Au6Ag5In, (001)-oriented slab, about 12 Å thick ({110} on the underlying tetragonal axes), with Hg for the outermost Au by HISS (remark: doubtful) => density of electronic states g(E) within roughly 0.2 eV on either side of the Fermi level 0.247 states/eV per atom
elemental iron (Fe) (P6/mmm, no. 191), (10-10) facet, 4.5 Å film by PBEsol => density of electronic states g(E) within roughly 0.2 eV on either side of the Fermi level 1.188 states/eV per atom, spin polarization P close to the Fermi level -32.07 %, largest local spin magnetic moment μ_spin 2.780 μB